Calculations on a neutral Se monovacancy (V_Se) (site 2 of 4) in triclinic CrPSe₄ (P1̄) (supercell size: 36 atoms, reference: pure elements) with rVV10 yield a defect formation enthalpy ΔHf of 0.78 eV.
With OFR2, we obtain for a neutral Ir antisite on the Au site (Ir_Au) in cubic V₆IrAu (Pm3̄) (supercell size: 32 atoms, reference: pure elements) (remark: doubtful: it includes the strain energy of another functional's geometry) a defect formation enthalpy ΔHf of -1.88 eV.